cubic BaPbMo₂O₆ in No. 225 was studied in PBEsol (remark: doubtful: the cell and its end members may not have kept one structure), where its energy of mixing from BaMoO3 and PbMoO3 in the Pm-3m structure equals -0.588 meV/atom.